Simulation summary

## tetragonal Nb$_2$Ru$_5$Ti$_3$(110) slab in P4/mmm, #123, 8.7 Å thick film
HSE06 results
work function: 4.59 eV

## trigonal Bi$_5$S$_4$SbTe$_5$ in P3m1, #156
rVV10 results
bulk modulus: 37 GPa